SiH₃SiH₂SiH₂ on Mo₃Si(110) with Si termination and an F precoverage of 14.8 per nm², A = 1.35 nm² by r²SCAN+rVV10//rev-vdW-DF2 (remark: the same calculation in rev-vdW-DF2 missed its lab check on clean surfaces; the surface itself rearranges; the layer rearranges into a lower form than its reference; the layer has a lower arrangement that the search missed; may include a further rebuilding of the surface) → formation energy w.r.t. SiH₄(g) + H₂(g) -0.49 eV
atomic H adsorbed on Mo(321) precovered with 7.2 CH3 per nm², 1.11 nm² cell by r²SCAN+rVV10//rev-vdW-DF2 (remark: the same calculation in rev-vdW-DF2 missed its lab check on clean surfaces; the search may have missed a lower arrangement of the layer) → E_f [reference species: H₂(g)] -0.84 eV, shift in adsorption energy vs. the clean surface (positive if weaker) 0.06 eV